crystal  space group  system  theory  mean distance from H to 6 O neighbours (for the defect's H, 70-site cell, one k-point) [Å]
hexagonal La$_{2}$O$_{3}$  P-3m1  H interstitial, charge -1, D3d symmetry  RPBE at r2SCAN's lattice  2.560